crystal; system; method; E(S = 1/2) − E(S = 3/2) [kJ mol⁻¹]; E(S = 5/2) − E(S = 3/2) [kJ mol⁻¹]
gaseous Co(C10H16BN4)2 (C10H16BN4 has SMILES Cc1cc(C)n([BH2-]n2nc(C)cc2C)n1); from the crystal with space group P21/c, Z = 4 per primitive cell; r²SCAN on an unrelaxed geometry taken from a crystal; 78; 396